compound & case & method & remark & 0 K thermochemical threshold energy [eV] \\
\hline
gas-phase dissociative electron attachment e⁻ + TiCp2Cl2 → TiCpCl2⁻ + Cp & - & ωB97M-V//ωB97X-D3(BJ) & not checked against measurements & 0.59 \\
the gas-phase dissociative electron attachment e⁻ + IrMe2 → IrMe + CH3⁻ & - & ωB97M-V//ωB97X-D3(BJ) & not checked against measurements & 2.55 \\
gas-phase electron-impact dissociative ionization LaH$_2$(NH$_2$) + e⁻ → H⁺ + LaH(NH$_2$) + 2e⁻ & - & B2GP-PLYP-D3(BJ)//ωB97X-D3(BJ) & not checked against measurements & 16.39 \\
gas-phase negative ion formation via e⁻ + TaCl$_3$I → TaCl$_2$I + Cl⁻ & - & r2SCAN-D4//ωB97X-D3(BJ) & not checked against measurements; a ground state's spin is unsure & 0.96 \\
gas-phase dissociative electron attachment e⁻ + EtCOMe → CH3C(O)CH2 + CH3⁻ & parent molecule: 2-butanone & B2GP-PLYP-D3(BJ)//ωB97X-D3(BJ) & not checked against measurements & 3.55 \\
gas-phase ion-pair process e⁻ + NiF(OH) → NiF⁺ + OH⁻ + e⁻ & - & CCSD(T)//ωB97X-D3(BJ) & not checked against measurements & 11.67 \\
gas-phase ion-pair formation e⁻ + AlMe(CF3) → Al(CF3)⁺ + CH3⁻ + e⁻ & - & B2GP-PLYP-D3(BJ)//ωB97X-D3(BJ) & not checked against measurements & 10.49 \\
gas-phase dissociative ionization e⁻ + InMe2(nBu) → InMe(nBu) + CH3⁺ + 2 e⁻ & - & PBE0-D3(BJ)//ωB97X-D3(BJ) & not checked against measurements & 12.61 \\
polar dissociation of an isolated TaO$_2$H molecule to TaO$_2$⁺ and H⁻ by electron impact & - & PBE0-D3(BJ)//ωB97X-D3(BJ) & not checked against measurements & 11.03 \\
the gas-phase ion-pair formation e⁻ + C2HCl3 → CCl2CH⁺ (rearranged) + Cl⁻ + e⁻ & parent molecule: trichloroethylene & r2SCAN-D4//ωB97X-D3(BJ) & not checked against measurements & 8.83 \\
gas-phase dissociative ionization e⁻ + SiHMeCl → SiHMe⁺ + Cl + 2 e⁻ & - & PBE0-D3(BJ)//ωB97X-D3(BJ) & not checked against measurements & 12.10 \\
gas-phase dissociative electron attachment e⁻ + SiMe(NCO) → Si(NCO)⁻ + CH3 & - & r2SCAN-D4//ωB97X-D3(BJ) & not checked against measurements & 1.47 \\
dissociative electron attachment to gas-phase CrOCl$_3$ yielding CrOCl$_2$⁻ + Cl & - & ωB97M-V//ωB97X-D3(BJ) & not checked against measurements; unsure, as CCSD(T) disagrees & -1.08 \\
dissociative electron attachment to gas-phase RhOCl$_2$ yielding RhOCl⁻ + Cl & - & CCSD(T)//ωB97X-D3(BJ) & not checked against measurements; some of this molecule's thresholds have a large triples correction & -0.05 \\
the gas-phase dissociative electron attachment e⁻ + n-C4F9 → 1-C4F8 + F⁻ & parent molecule: nonafluorobutyl radical & PBE0-D3(BJ)//ωB97X-D3(BJ) & not checked against measurements & -0.75 \\
gas-phase dissociative ionization e⁻ + SiH2(SiMe3) → SiH2 + SiMe3⁺ + 2 e⁻ & - & B2GP-PLYP-D3(BJ)//ωB97X-D3(BJ) & not checked against measurements & 8.76 \\